## Hf2Au3In3 (Amm2)
LAK results
remark: doubtful: it includes the strain energy of another functional's geometry
formation energy from the elements: -0.12 eV/atom

## CrFeBr6, two-dimensional crystal, ε_biax = -1.6% in plane
revPBE results
remark: not the ground state
EA: 5.86 eV

## cubic BaZrO3 (Pm-3m), -2.4% uniaxial strain along [111]
LDA results
conduction-band effective mass: 0.46 m0

## CrVS4 (P-6m2)
r²SCAN results
N(E) within ~0.2 eV of E_F: 0.146 states/eV per atom
spin polarization near the Fermi level: -41.25 %
maximum local spin moment: 0.930 μ_B

## RhCo4Ag (P-6), (10-10) in-plane biaxial strain of +4.5%
r²SCAN results
N(E) within ~0.2 eV of E_F: 0.887 states/eV per atom
spin polarization near the Fermi level: -66.87 %
maximum local spin moment: 2.107 μ_B

## WMoO6 (Pm), +3.6% biaxial strain in the (001) plane, other dimensions held
optB88-vdW results
remark: doubtful
conduction-band effective mass: 1.28 m0

## ordered Mg0.25Hg0.5Zn0.25S (P3m1)
GGA-PBEsol results
remark: doubtful: the gap is so narrow that the bands may be inverted
conduction-band effective mass: 0.07 m0

## Ge5Si (P-3m1)
r²SCAN results
single-crystal elastic constant C33: 171.5 GPa
single-crystal elastic constant C44: 52.88 GPa
Poisson's ratio (Voigt–Reuss–Hill average): 0.194
calculated Vickers hardness (empirical relation): 8.847 GPa
longitudinal sound speed in the polycrystalline material: 5.636 km/s
transverse wave speed c_T in a polycrystalline solid: 3.473 km/s

## HfTaC2 (P4/mmm), 20 GPa
r²SCAN results
N(E) within ~0.2 eV of E_F: 0.240 states/eV per atom

## CuMnSb (I-4m2), (100) in-plane biaxial strain of +2%
r²SCAN results
remark: doubtful: the average over energy may be far from the value at the Fermi level itself, and can even change the other way
N(E) within ~0.4 eV of E_F: 0.177 states/eV per atom

## Ti3Nb2C2N3 (Imm2), (001) in-plane biaxial strain of -1.5%
r²SCAN results
atomic volume: 10.1 Å3/atom

## LiCu3O2 (R-3m), 2.5 GPa
GGA-PBEsol results
calculated minimum direct band gap: 1.300 eV

## KCdI3 (Pm-3m), at 4 GPa
r²SCAN results
atomic volume: 36.8 Å3/atom

## ordered In0.25Ga0.625Al0.125P (P3m1), uniaxial [1-100] strain of +2%
PET-OMAD-S (machine-learned potential) results
atomic volume: 21.7 Å3/atom

## La3Sc (Imm2), uniaxial [010] strain of -1.2%
r²SCAN results
atomic volume: 34.2 Å3/atom

## SnSi3 (R3m), +1.5% uniaxial strain along [11-20]
GGA-PBEsol results
softest optical mode frequency at q = 0 (negative if unstable): 72.11 cm⁻¹

## PbSn (P2/c)
GGA-PBEsol results
atomic volume: 28.9 Å3/atom

## BaCaHfZrO6 (Pmmm), on the lattice of BaSrHfZrO6
GGA-PBEsol results
calculated minimum direct band gap: 3.391 eV

## La4C2N5 (C2/m)
PET-OMat-S (machine-learned potential) results
isotropic shear modulus μ (Hill approximation): 71.54 GPa
isotropic Young's modulus in the Voigt–Reuss–Hill (VRH) scheme: 182.3 GPa
Poisson's ratio (Voigt–Reuss–Hill average): 0.274
longitudinal sound speed in the polycrystalline material: 5.846 km/s
transverse wave speed c_T in a polycrystalline solid: 3.259 km/s
Debye temperature from elastic wave velocities: 442.4 K

## FeZnS3O8 (C2)
PBE+U results
atomic volume: 15.7 Å3/atom

## Pb3Si5C4 (P3m1), 4 GPa
GGA-PBEsol results
atomic volume: 16.3 Å3/atom

## LaNdH6 (R-3m), uniaxial [11-20] strain of -2%
GGA-PBE results
remark: doubtful
N(E) within ~0.2 eV of E_F: 0.169 states/eV per atom
spin polarization near the Fermi level: 85.79 %

## Ca3Cu2O4Cl2 (I4/mmm), +1.2% uniaxial strain along [001]
GGA-PBEsol results
N(E) within ~0.4 eV of E_F: 0.140 states/eV per atom
strain energy: 0.326 meV atom⁻¹
uniaxial normal stress (compression negative): 0.570 GPa

## NiCu (Cmmm)
SevenNet-l3i5 (machine-learned potential) results
atomic volume: 11.3 Å3/atom